## the gas-phase protolysis Ni(tmeda)Cl2 + HCOOH → Ni(tmeda)(HCOO)Cl + HCl, tmeda: tetramethylethylenediamine
ωB97M-V//ωB97X-D3(BJ) results
Eckart tunneling factor at the highest transition state (100 °C): 1
Eckart tunneling factor at the highest transition state (200 °C): 1
Eckart tunneling factor at the highest transition state (300 °C): 1
Eckart tunneling factor at the highest transition state (400 °C): 1

## gas-phase reaction RuO4 + SiH3NHSiH3 → RuO3(N(SiH3)2)(OH), second reactant: a molecular model of an imide bridge; surface modeled: silicon nitride
ωB97M-V//ωB97X-D3(BJ) results
remark: spin-contaminated
Eckart tunneling factor at the highest transition state (100 °C): 4.1
Eckart tunneling factor at the highest transition state (200 °C): 2.4
Eckart tunneling factor at the highest transition state (300 °C): 1.8
Eckart tunneling factor at the highest transition state (400 °C): 1.5

## gas-phase reaction Si(CH3)3(OCH3) + cyclo[OSiH2OSiH2OSiH2OSiH2] → Si(CH3)3(OSiH2OSiH2OSiH2OSiH2OCH3), second reactant: a molecular model of a siloxane ring of four Si; surface modeled: silica
ωB97M-V//ωB97X-D3(BJ) results
Eckart tunneling factor at the highest transition state (100 °C): 1
Eckart tunneling factor at the highest transition state (200 °C): 1
Eckart tunneling factor at the highest transition state (300 °C): 1
Eckart tunneling factor at the highest transition state (400 °C): 1

## gas-phase ligand exchange MoCp(CO)2(NO) + AlCl3 → MoCl(CO)2(NO) + AlCpCl2
ωB97M-V//ωB97X-D3(BJ) results
Eckart tunneling factor at the highest transition state (100 °C): 1
Eckart tunneling factor at the highest transition state (200 °C): 1
Eckart tunneling factor at the highest transition state (300 °C): 1
Eckart tunneling factor at the highest transition state (400 °C): 1

## the gas-phase abstraction MoH2Cp2 + CH3 → MoHCp2 + CH4
ωB97M-V//ωB97X-D3(BJ) results
Eckart tunneling factor at the highest transition state (100 °C): 1
Eckart tunneling factor at the highest transition state (200 °C): 1
Eckart tunneling factor at the highest transition state (300 °C): 1
Eckart tunneling factor at the highest transition state (400 °C): 1

## gas-phase reaction HfI4 + Si(NH2)(OSiH3)3 → Hf(NHSi(OSiH3)3)I3 + HI, second reactant: a molecular model of an amino group on oxide; surface modeled: silicon oxynitride
ωB97M-V//ωB97X-D3(BJ) results
remark: another of the model's groups binds in the highest saddle, which may lie too low
Eckart tunneling factor at the highest transition state (100 °C): 1.1
Eckart tunneling factor at the highest transition state (200 °C): 1.1
Eckart tunneling factor at the highest transition state (300 °C): 1.1
Eckart tunneling factor at the highest transition state (400 °C): 1

## gas-phase reaction Al(CH3)3 + SiH(NH2)3 → AlH(CH3)2 + Si(CH3)(NH2)3, second reactant: a molecular model of a hydride on nitride; surface modeled: silicon nitride
ωB97M-V//ωB97X-D3(BJ) results
remark: another of the model's groups binds in the highest saddle, which may lie too low
Eckart tunneling factor at the highest transition state (100 °C): 1
Eckart tunneling factor at the highest transition state (200 °C): 1
Eckart tunneling factor at the highest transition state (300 °C): 1
Eckart tunneling factor at the highest transition state (400 °C): 1

## gas-phase oxidative addition of H2O to Ru(CO)3 to form RuH(OH)(CO)3
ωB97M-V//ωB97X-D3(BJ) results
Eckart tunneling factor at the highest transition state (100 °C): 1
Eckart tunneling factor at the highest transition state (200 °C): 1
Eckart tunneling factor at the highest transition state (300 °C): 1
Eckart tunneling factor at the highest transition state (400 °C): 1

## gas-phase reaction Ru(tmm)(CO)2 + Si(OH)(CH3)(OSiH3)2 → RuH(OSi(CH3)(OSiH3)2)(tmm)(CO)2, second reactant: a molecular model of a silanol beside a methyl; surface modeled: a low-k organosilicate; tmm: trimethylenemethane
ωB97M-V//ωB97X-D3(BJ) results
Eckart tunneling factor at the highest transition state (100 °C, singlet path): 1
Eckart tunneling factor at the highest transition state (200 °C, singlet path): 1
Eckart tunneling factor at the highest transition state (300 °C, singlet path): 1
Eckart tunneling factor at the highest transition state (400 °C, singlet path): 1

## gas-phase ligand-exchange reaction MoO2Cl2 + Al(CH3)3 → MoO2(CH3)Cl + Al(CH3)2Cl
ωB97M-V//ωB97X-D3(BJ) results
Eckart tunneling factor at the highest transition state (100 °C): 1
Eckart tunneling factor at the highest transition state (200 °C): 1
Eckart tunneling factor at the highest transition state (300 °C): 1
Eckart tunneling factor at the highest transition state (400 °C): 1

## gas-phase oxidative addition Ru(cymene) + H2O → RuH(cymene)(OH), cymene: p-cymene
ωB97M-V//ωB97X-D3(BJ) (ωB97X-V for some structures) results
Eckart tunneling factor at the highest transition state (100 °C, triplet path): 2.8
Eckart tunneling factor at the highest transition state (200 °C, triplet path): 1.9
Eckart tunneling factor at the highest transition state (300 °C, triplet path): 1.5
Eckart tunneling factor at the highest transition state (400 °C, triplet path): 1.3

## the gas-phase abstraction GeCl4 + H → GeCl3 + HCl
ωB97M-V//ωB97X-D3(BJ) results
Eckart tunneling factor at the highest transition state (100 °C): 2.2
Eckart tunneling factor at the highest transition state (200 °C): 1.6
Eckart tunneling factor at the highest transition state (300 °C): 1.4
Eckart tunneling factor at the highest transition state (400 °C): 1.3